{"formula": "Ga1 N1", "case": "platinum substituting for gallium (Pt(Ga)), charge -1, spin 1, about C3v symmetry, nucleus: Ga with 4 N at 1.90 to 1.96 Å, 3.42 Å from the atom with the most spin, mean of 3 alike", "xc": "HSE06", "remark": "the isotropic part lacks core polarization", "principal ⁶⁹Ga hyperfine value (smallest in size) [MHz]": -14.4, "principal ⁶⁹Ga hyperfine value (middle in size) [MHz]": -16.0, "principal ⁶⁹Ga hyperfine value (largest in size) [MHz]": -16.3}
{"formula": "As1 Ga1", "case": "gold substituting for gallium (Au(Ga)), charge +1, spin 3/2, about C3v symmetry, nucleus: Ga with 4 As at 2.45 to 2.47 Å, 4.04 Å from the atom with the most spin, mean of 3 alike", "xc": "HSE06", "remark": "the ground state is unsure; the isotropic part lacks core polarization", "principal ⁶⁹Ga hyperfine value (smallest in size) [MHz]": -5.49, "principal ⁶⁹Ga hyperfine value (middle in size) [MHz]": -11.1, "principal ⁶⁹Ga hyperfine value (largest in size) [MHz]": -11.6}